Simulation summary

Formula, Symmetry, Case, Functional, Remark, Result
AgCd2AlS4, "I-42m, tetragonal", "Cd_Ag defect, at the chemical potential limit most favorable to the defect", r²SCAN with HSE06 band edges, -, defect formation energy at mid-gap -0.07 eV
Ca2V2O7, "C2/m, monoclinic", "v_O defect, 2c position, (x, y, z) = (0, 0, 0.5), growth chemical potentials minimizing the defect's E_form", r²SCAN with HSE06 band edges, further charges may be stable, defect formation energy of the +2 charge state for EF at the valence band edge -5.59 eV; defect formation energy of the +1 charge state for EF at the valence band edge -2.18 eV; defect formation energy of the 0 charge state for EF at the valence band edge 2.13 eV
Ca3SiO, "Imma, orthorhombic", "V_O defect, at the chemical potential limit most favorable to the defect", r²SCAN with HSE06 band edges, further charges may be stable, defect formation energy at mid-gap 0.82 eV
Te3SeO8, P-1, "(101) surface, ending in Te over O", r²SCAN+rVV10, -, empty surface state depth below EC 0.46 eV; mean of the two principal surface stresses (tension positive) 0.0 N/m